compound; symmetry; method; ⟨d_NN⟩ for Ga [Å]; ⟨d_NN⟩ for In [Å]
InGa₃NAs₃; Cm, monoclinic; r2SCAN; 2.185; 2.177